Simulation summary

Task: estimate the GGA-PBEsol result for BaSrHf₂O₆ (space group P4/mmm) (P4/mmm configuration, 67% heteroatomic pairs) (remark: doubtful: it includes the strain energy of another functional's geometry).
Answer: energy relative to the P4/mmm ordering with 33% unlike pairs 2.098 meV atom⁻¹